We ran r²SCAN on intermetallic Ta₂Co₃Ir₃ [Im-3m, #229] and found that its maximum local magnetic moment is 1.25 μ_B, its saturation magnetisation μ_0M_s is 0.28 T, its unsigned degree of spin polarisation at EF is 51 % and its energy advantage of parallel spin alignment over the best alternative arrangement is 6 meV per magnetic atom. We ran r2SCAN+rVV10 on Cs4Nb20S41 [P3m1] (remark: the magnetic order is undecided) and found that its maximum local magnetic moment is 0.42 μ_B, its saturation magnetisation μ_0M_s is 0.01 T, its unsigned degree of spin polarisation at EF is 0.00 % and its energy advantage of parallel spin alignment over the best alternative arrangement is -12 meV per magnetic atom.